Calculated properties

the transition state of the gas-phase ligand exchange SiHBr3 + BH3 → SiH2Br2 + BH2Br, singlet path by ωB97X-D3(BJ) → d(B–Br) of the forming bond 2.11 Å, Mayer bond order of the forming B-Br bond 0.76